G-phase Al12Mn(001) surface, film thickness 3.7 Å
functional: DFT-r2SCAN
work function φ: 4.06 eV

NNb, slab model of the (10-10) surface, ~10 Å thick
functional: DFT-PBEsol
work function φ: 3.75 eV